{"formula": "MgNiAs", "sg": "P4/nmm", "xc": "r²SCAN", "volume per atom [Å³/atom]": 15.4}
{"formula": "ScZr2NbC4", "sg": "I4/mmm", "xc": "r²SCAN", "volume per atom [Å³/atom]": 12.4}
{"formula": "YZrS2", "sg": "R-3m", "xc": "r²SCAN", "volume per atom [Å³/atom]": 19.4}
{"formula": "L12 YAl3", "sg": "Pm-3m", "xc": "PBE", "volume per atom [Å³/atom]": 19.3}